DFT results

crystal  symmetry  case  theory  volume per atom [A^3/atom]
Ni₄N  P4̄3m, no. 215  -  PBEsol  10
CuPbK₂Cl₆  Fm3̄m, no. 225  under 1 GPa pressure  MACE-MPA-0 (machine-learned potential)  28
Mo₂SSe₃  P3m1, no. 156  biaxially strained by +2% in the (0001) plane  PBE+D3(BJ)  20
Ga₄TeSeS₂  P3m1, no. 156  -  rVV10  25
InY₂N₃  P3̄m1, no. 164  -  PBEsol  14
Ta₂GeSi₃  Amm2, no. 38  -  PBEsol  15
Hf₂Si₂PI  P4mm, no. 99  -  optB86b-vdW  19
AlYN₂  I4₁/amd, no. 141  -  PET-OMat-S (machine-learned potential)  12
Sn₂Ge₃Si₃  P3m1, no. 156  under 8 GPa pressure  PBEsol  22
Cu₅Ni₄Co  P6̄m2, no. 187  -  PBEsol  11
CoAl  R3̄m, no. 166  -  PBEsol  12
elpasolite LaLiCs₂Br₆  Fm3̄m, no. 225  -  r2SCAN  36
InBNSb  P3m1, no. 156  -  LDA  17
Ti5CN4  R-3m  -1% biaxial strain in the (11-20) plane  GFN1-xTB (tight binding)  9
In₄CdMgSe₈  F4̄3m, no. 216  -  PET-OMAD-S (machine-learned potential)  26
YEuN₂  P6̄m2, no. 187  under 5 GPa pressure  MACE-MPA-0 (machine-learned potential)  17